Simulation summary

r2SCAN meta-GGA run on HfMoGe in P-62m, #189 finished: mean atomic volume = 17.1 Å³/atom